{"formula": "Ge7SbTe6", "sg": "R-3, #148", "xc": "r²SCAN+rVV10", "formation enthalpy [eV/atom]": -0.03}
{"formula": "Sn2Zr", "sg": "P6222, #180", "case": "(0001) surface plane", "xc": "DFT-r2SCAN", "γ_surf [J/m²]": 1.29}
{"formula": "AlZn8Cu15PbSi7Te32", "sg": "P1, #1", "xc": "HSEsol", "volume [Å³/atom]": 26.8}
{"formula": "La4Te3", "sg": "I-43d, #220", "case": "(411) surface plane", "xc": "r²SCAN+rVV10", "γ_surf [J/m²]": 0.94}
{"formula": "Al16Y6Gd6Si3O48", "sg": "R3, #146", "xc": "DFT-r2SCAN", "shear modulus G [GPa]": 101, "Young's modulus [GPa]": 254}
{"formula": "Ba6Ge3B4N4", "sg": "Pm, #6", "xc": "r²SCAN+rVV10", "Wulff-shape surface energy Σγ_hkl A_hkl/ΣA_hkl [J/m²]": 0.46, "surface area fraction of the dominant form on the equilibrium crystal shape [%]": 66, "Wadell sphericity of the Wulff polyhedron": 0.68}
{"formula": "Pt2MnLi", "sg": "I4/mmm, #139", "case": "neutral V_Mn", "xc": "DFT-r2SCAN", "ΔM_tot per vacancy [μB]": 4.63}
{"formula": "W2NiPt3", "sg": "Pmm2", "xc": "DFT-r2SCAN", "compression modulus [GPa]": 304}
{"formula": "Cr3Ta9S16", "sg": "P-3m1", "xc": "DFT-r2SCAN", "remark": "the magnetic order is undecided", "largest atom-resolved magnetic moment [μB]": 3.39, "Js [T]": 0.06, "abs((N_↑ − N_↓)/(N_↑ + N_↓)) at EF [%]": 11}
{"formula": "GaBe3Ti2", "sg": "P63/mmc, #194", "xc": "DFT-r2SCAN", "volume [Å³/atom]": 12.1}
{"formula": "GaAlS3", "sg": "P-3m1", "case": "(0001) surface", "xc": "band alignment in G0W0 (on r²SCAN's bands)", "remark": "about 2.1 eV less on a face of like energy", "IP (G0W0) [eV]": 8.61, "G0W0 electron affinity of the most stable surface [eV]": 5.28}
{"formula": "Ru4HgAg3O12", "sg": "R3m, #160", "case": "neutral V_O, in the oxygen-rich limit", "xc": "DFT-r2SCAN", "formation enthalpy [eV]": 2.15}
{"formula": "Sn3O2F2", "sg": "Cmc21", "xc": "DFT-HSE06", "computed energy gap [eV]": 1.41}
{"formula": "ScGeSe3", "sg": "P-31m, #162", "case": "(0001) surface plane", "xc": "r²SCAN+rVV10", "ionization potential [eV]": 6.36}
{"formula": "HfLuLaCaO6", "sg": "Pc, #7", "xc": "DFT-r2SCAN", "total magnetic moment per atom [Bohr magnetons per atom]": 0.00}
{"formula": "VBaKO4", "sg": "Pnma, #62", "xc": "PBE0", "total magnetic moment per atom [Bohr magnetons per atom]": 0.00}
{"formula": "Al2Cu3Pt7", "sg": "C2/m, #12", "case": "(001) surface plane", "xc": "DFT-r2SCAN", "γ_surf [J/m²]": 1.09}
{"formula": "HfBa2Te4", "sg": "Pbam, #55", "case": "elements: Ba and Hf", "xc": "r²SCAN+rVV10", "minimum Ba/Hf site-exchange energy [eV]": 0.74}
{"formula": "AgInTe2", "sg": "Pna21", "observed": "AgInTe2 (I-42d): smallest direct gap 1.12 eV (300 K, absorption)", "xc": "DFT-HSE06", "computed direct band gap [eV]": 1.06}
{"formula": "InNbRh2", "sg": "I4/mmm, #139", "case": "(112) surface plane", "xc": "RPBE", "E_ads(H) from RPBE [eV]": -0.42}
{"formula": "CoNiSn", "sg": "P63/mmc", "case": "elements: metals", "xc": "DFT-r2SCAN", "E_form of the lowest-energy stoichiometric antisite pair [eV]": 0.54}
{"formula": "MgHgO2", "sg": "R-3m", "xc": "r²SCAN+rVV10", "theoretical density [g/cm^3]": 8.12, "formation energy with respect to competing phases [meV per atom]": 1, "energy of cohesion [eV/atom]": 3.80}
{"formula": "brannerite Ti2CeO6", "xc": "r²SCAN+U", "theoretical density [g/cm^3]": 4.91, "formation energy with respect to competing phases [meV per atom]": 7}
{"formula": "BiNiSr2", "sg": "Pnma, #62", "case": "(101) surface plane", "xc": "DFT-PBEsol", "work function [eV]": 3.12}